At the r2SCAN meta-GGA level, the (3 1 0) surface plane of AgWO₃ (silver tungsten oxide) (#221) (remark: perhaps lowered by a distortion) shows a surface energy of 0.82 J/m².
At the r2SCAN meta-GGA level, the (0 1 -1) surface plane of Cd₂₇Be₆Ga₂S₃₅ (cadmium beryllium gallium sulfide) (#1) (remark: may be polar) shows a surface energy of 0.60 J/m².
At the r2SCAN meta-GGA level, the (0 2 1) surface plane of Pt₄Cu₂ZnAl intermetallic (#65) shows a surface energy of 1.86 J/m².
At the r2SCAN meta-GGA level, the (1 0 0) surface plane of chalcopyrite InAgTe₂ (remark: perhaps lowered by a distortion) shows a surface energy of 0.37 J/m².
According to r2SCAN meta-GGA, the (2 1 3) surface plane of V₂WRe₄Al intermetallic (#139) has a surface energy of 3.58 J/m².
According to r2SCAN meta-GGA, the (0 1 1) surface plane of NbV₃O₁₀ (niobium vanadium oxide) (#31) has a surface energy of 0.42 J/m².
According to r2SCAN meta-GGA, the (120) surface of GdYGa18B4N24 (P1) has a surface energy of 1.42 J/m².
According to r2SCAN meta-GGA, the (2 0 1) surface plane of Sc₃Rh₅B₂ (scandium rhodium boride) (#127) has a surface energy of 2.18 J/m².
According to r2SCAN meta-GGA, the (1 2 0) surface plane of CrLiSiO₄ (#62) has a surface energy of 1.45 J/m².
At the r2SCAN meta-GGA level, the (11-20) surface of Cs2NaGdHF5 (P3m1) shows a surface energy of 0.36 J/m².
According to r2SCAN meta-GGA, the (0 0 1) surface plane of BaAgAl₃ intermetallic (#107) has a surface energy of 0.90 J/m².
According to r2SCAN+U+rVV10, the (0 0 1) surface plane of Tl₂Ti₅O₁₁ (thallium titanium oxide) (#12) (remark: perhaps lowered by a distortion) has a surface energy of 0.67 J/m².
According to r2SCAN meta-GGA, the (1 0 1) surface plane of NaThPd₆ intermetallic (#123) has a surface energy of 1.33 J/m².
At the r2SCAN meta-GGA level, the (123) surface of Li5Zn2GaN4 (I-4) (remark: may be polar) shows a surface energy of 1.22 J/m².
According to r2SCAN meta-GGA, the (0 1 1) surface plane of VW intermetallic (#74) has a surface energy of 3.32 J/m².
At the r2SCAN meta-GGA level, the (100) surface of BaSr3Hf2O7S (Cmmm) shows a surface energy of 1.11 J/m².
At the r2SCAN meta-GGA level, the (1 0 2) surface plane of CaSiN₂ (#122) shows a surface energy of 1.90 J/m².
According to r2SCAN+rVV10, the (1 0 1) surface plane of B₁₄As₃P₁₁ (#115) (remark: may be polar) has a surface energy of 2.30 J/m².
According to r2SCAN meta-GGA, the (10-11) surface of MgHgAl (P-3m1) (remark: perhaps lowered by a distortion) has a surface energy of 0.40 J/m².
According to r2SCAN meta-GGA, the (0001) surface of CsSnP (P63mc) (remark: may be polar) has a surface energy of 0.31 J/m².
At the r2SCAN meta-GGA level, the (0 1 0) surface plane of CoNi₂B₃ (cobalt nickel boride) (#63) shows a surface energy of 2.02 J/m².
At the r2SCAN meta-GGA level, the (3-1-21) surface plane of Mo₃NiSi₄ (molybdenum nickel silicide) (#146) (spin polarisation off) shows a surface energy of 2.11 J/m².
According to r2SCAN+rVV10, the (0 1 0) surface plane of SrHfO₃ (strontium hafnium oxide) (#62) has a surface energy of 1.51 J/m².
At the r2SCAN meta-GGA level, the (01-11) surface plane of Li₃LaAs₂ (lithium lanthanum arsenide) (#164) shows a surface energy of 0.63 J/m².